scandium telluride Sc$_5$Te$_2$ [#63] / r2SCAN / volume 23.1 Å³/atom
titanium tantalum carbide TiTa$_5$C$_6$ [#12], (10$\bar{1}$) slab / the study of adsorption in HSE06 (starting from r²SCAN's structures) / adsorption energy of O by HSE06 0.039 eV